Calculated properties

bixbyite yttria, substitutional iron on the yttrium site, on Y bonded to 6 O at 2.28 Å on average, magnetization 3 μB per cell at charge +2 and 4 μB per cell at charge +1 by HSE06 hybrid DFT (remark: such energies were too low in their lab check) => vertical optical emission energy, conduction band to defect, charge +2 before capture 3.77 eV
baddeleyite-type hafnia, pair made of substitutional silicon on the hafnium site and substitutional tungsten on the hafnium site, μ_tot(q = +1) = 1 μB, μ_tot(q = 0) = 2 μB, q = 0 in a metastable atomic configuration by r2SCAN meta-GGA (remark: the host also self-traps holes; such energies were too low in their lab check) => vertical emission energy for radiative capture of a hole by the defect in charge state 0 2.41 eV, vertical photoionization energy for hole emission from charge state +1 4.18 eV
diamond (carbon), substitutional selenium impurity, net magnetization 0 μB (q = +2), 1 μB (q = +1) by DD-r²SCAN (remark: such values missed their lab check) => vertical optical emission energy, conduction band to defect, charge +2 before capture 2.03 eV, vertical photoionisation energy for electron release from charge state +1 3.24 eV, vertical emission energy for radiative capture of a hole by the defect in charge state +1 2.35 eV, vertical photoionization energy for hole emission from charge state +2 3.56 eV
quartz (silicon dioxide) (P3221, no. 154), pair made of substitutional germanium on the silicon site and a vacant oxygen site, μ_tot(q = +1) = 1 μB, μ_tot(q = 0) = 0 μB, q = 0 in a metastable atomic configuration by DD-r²SCAN (remark: one charge is never the lowest (negative U); such values missed their lab check) => vertical optical emission energy, conduction band to defect, charge +1 before capture 3.61 eV, vertical photoionisation energy for electron release from charge state 0 6.78 eV, vertical emission energy for radiative capture of a hole by the defect in charge state 0 3.80 eV, vertical photoionization energy for hole emission from charge state +1 6.98 eV
monoclinic zirconium dioxide, substitutional arsenic on the zirconium site, net magnetization 1 μB (q = -2), 0 μB (q = -3) by HSE06 hybrid DFT (remark: one charge is never the lowest (negative U); the same atoms are lower as another defect; the host also self-traps holes; such energies were too low in their lab check) => vertical emission energy for radiative capture of a hole by the defect in charge state -3 3.70 eV
α-aluminum oxide, pair made of substitutional lanthanum on the aluminum site and a vacant oxygen site, μ_tot(q = +2) = 0 μB, μ_tot(q = +1) = 1 μB, q = +1 in a metastable atomic configuration by r2SCAN meta-GGA (remark: such energies were too low in their lab check) => vertical optical emission energy, conduction band to defect, charge +2 before capture 2.18 eV, vertical photoionisation energy for electron release from charge state +1 5.02 eV, vertical emission energy for radiative capture of a hole by the defect in charge state +1 2.13 eV, vertical photoionization energy for hole emission from charge state +2 4.97 eV
argutite (germania), substitutional osmium on the germanium site, net magnetization 3 μB (q = +1), 2 μB (q = 0) by HISS (remark: the spin is unsure; such values missed their lab check) => vertical optical emission energy, conduction band to defect, charge +1 before capture 2.06 eV, vertical photoionisation energy for electron release from charge state 0 3.63 eV, vertical emission energy for radiative capture of a hole by the defect in charge state 0 1.41 eV, vertical photoionization energy for hole emission from charge state +1 2.98 eV
hafnium orthosilicate (HfSiO4) (I41/amd, no. 141), substitutional manganese on the hafnium site, net magnetization 4 μB (q = -1), 5 μB (q = -2) by HSE06 hybrid DFT (remark: such energies were too low in their lab check) => vertical optical emission energy, conduction band to defect, charge -1 before capture 2.88 eV, vertical photoionisation energy for electron release from charge state -2 5.50 eV, vertical emission energy for radiative capture of a hole by the defect in charge state -2 1.74 eV, vertical photoionization energy for hole emission from charge state -1 4.37 eV
HfZrO4 (Pc), C on O's site, on the O site with 1 Hf + 2 Zr neighbours at a mean 2.11 Å, net spin 1 μB at charge +1 and 0 μB at charge 0, in a metastable form at charge +1 by DD-r²SCAN (remark: one charge is never the lowest (negative U); such values missed their lab check) => vertical optical emission energy, conduction band to defect, charge +1 before capture 1.82 eV, vertical photoionisation energy for electron release from charge state 0 4.04 eV
monoclinic gallium(III) oxide, substitutional palladium on the gallium site, on Ga bonded to 6 O at 2.00 Å on average, magnetization 1 μB per cell at charge 0 and 2 μB per cell at charge -1 by HISS (remark: the host also self-traps holes; such values missed their lab check) => vertical emission energy for radiative capture of a hole by the defect in charge state -1 2.14 eV, vertical photoionization energy for hole emission from charge state 0 4.98 eV
silicon (Si), pair made of a substitutional gallium impurity and a substitutional tin impurity, net magnetization 0 μB (q = +1), 1 μB (q = 0) by HISS (remark: one charge would lose its carrier to a band; such values missed their lab check) => vertical optical emission energy, conduction band to defect, charge +1 before capture 1.34 eV, vertical photoionization energy for hole emission from charge state +1 0.08 eV
c-indium(III) oxide, substitutional tellurium on the oxygen site, μ_tot(q = +3) = 1 μB, μ_tot(q = +2) = 0 μB, q = +2 in a metastable atomic configuration by HSE06 hybrid DFT (remark: it has rearranged away from the named sites; one charge is never the lowest (negative U); the host also self-traps holes; such energies were too low in their lab check) => vertical emission energy for radiative capture of a hole by the defect in charge state +2 0.61 eV
4H-SiC (P63mc), vanadium (V, which isn't a vacancy) on Si's site next to a vacancy of Si, on the hexagonal site of Si and the quasi-cubic site of Si, net spin 1 μB at charge 0 and 2 μB at charge -1 by DD-r²SCAN (remark: the same atoms are lower as another defect; the spin is unsure; may be a broken-symmetry spin state; such values missed their lab check) => vertical optical emission energy, conduction band to defect, charge 0 before capture 1.46 eV, vertical photoionisation energy for electron release from charge state -1 2.00 eV, vertical emission energy for radiative capture of a hole by the defect in charge state -1 1.51 eV, vertical photoionization energy for hole emission from charge state 0 2.04 eV
β-silicon nitride (P63/m, no. 176), pair made of substitutional carbon on the silicon site and a vacant nitrogen site, on N bonded to 3 Si at 1.74 Å on average, magnetization 1 μB per cell at charge -2 and 0 μB per cell at charge -3, not the lowest-energy form at charge -2 by DD-r²SCAN (remark: it has rearranged away from the named sites; the same atoms are lower as another defect; such values missed their lab check) => vertical optical emission energy, conduction band to defect, charge -2 before capture 1.48 eV, vertical photoionisation energy for electron release from charge state -3 3.97 eV, vertical emission energy for radiative capture of a hole by the defect in charge state -3 2.98 eV, vertical photoionization energy for hole emission from charge state -2 5.47 eV